| formula | symmetry | theory | remark | result |
|---|---|---|---|---|
| InSc2YN4 | P2/m | PBEsol | doubtful | relative permittivity εr (electronic contribution, averaged over directions) 10.44; n∞ (orientational average) 3.231 |
| Cs2SnF6 | Fm-3m | r²SCAN | - | relative permittivity εr (electronic contribution, averaged over directions) 2.037; n∞ (orientational average) 1.427; signed birefringence (nε − nω) 0.000 |
| Zn2CaRb2SeS3 | Cm | r2SCAN+D4 | - | relative permittivity εr (electronic contribution, averaged over directions) 4.234; n∞ (orientational average) 2.058 |
| Rh4Ti4AsP3 | P-43m | PBEsol | doubtful | relative permittivity εr (electronic contribution, averaged over directions) 17.80; n∞ (orientational average) 4.219 |
| CsRbK2Ca4Sb4 | I4mm | AK13 | - | relative permittivity εr (electronic contribution, averaged over directions) 4.726; n∞ (orientational average) 2.174; signed birefringence (nε − nω) -0.185 |
| K2C4N4IBr | C2/m | PBEsol | - | relative permittivity εr (electronic contribution, averaged over directions) 2.529; n∞ (orientational average) 1.590 |
| BiCuRb5Sb | R3m | PBEsol | doubtful | relative permittivity εr (electronic contribution, averaged over directions) 7.391; n∞ (orientational average) 2.719 |
| Al2Cu2S3Te | C2 | PBEsol | doubtful | relative permittivity εr (electronic contribution, averaged over directions) 7.868; n∞ (orientational average) 2.805 |